Computed values

lead aluminum tantalum oxide Pb2AlTaO6 (P4/mmm, no. 123) | DFT (r2SCAN) | enthalpy of formation -2.46 eV/atom